Calculated properties

orthorhombic BiSrO2Cl (space group Cmcm) / r²SCAN / volume: 20.1 Å³/atom
tetragonal ZrMnSr2O6 (space group I4/m) / r2SCAN+U / magnetic moment: 0.00 μB/atom
hexagonal Pd2GdBaP2 (space group P6_3/mmc) / r²SCAN (remark: the magnetic order is undecided) / magnetic moment: 0.00 μB/atom
monoclinic Sc2Sr2O5 (space group C2/m) / an optimally tuned hybrid with spin-orbit coupling / calculated band gap: 6.13 eV
Ba3As14 (space group P21/c) / SCAN / density: 4.97 g/cm³
rhombohedral NiAsO3 (space group R3), start: HSE06 / spin-polarised G0W0@HSE06 (with r2SCAN+U's spin-orbit coupling added) / band gap by G0W0 from HSE06 with spin-orbit coupling: 4.01 eV / splitting of the conduction edge between the spins by G0W0 from HSE06 with spin-orbit coupling: 0.00 eV / margin from the conduction edge up to the lowest empty d level by G0W0 from HSE06 with spin-orbit coupling: 0.53 eV
monoclinic magnesium metaborate (space group C2/c) / r²SCAN / density: 3.33 g/cm³ / energy above competing phases: 34 meV/atom / cohesive energy: 6.36 eV/atom
monoclinic uranyl divanadate (space group P2_1/c) / r²SCAN / bulk modulus: 41 GPa
La3Ni2In7 (space group Cmmm) / r²SCAN / shear modulus: 31 GPa / Young's modulus: 81 GPa
orthorhombic V4Y3GdO16 (space group C222) / r²SCAN / bulk modulus: 138 GPa
Mg6TiO8 (space group Fm-3m) / G0W0@r2SCAN / calculated excess of the least direct gap over the band gap by G0W0, before the exciton: 0.04 eV
Fe5Si3 (space group P63/mcm), (10-12) surface / r²SCAN / work function: 4.69 eV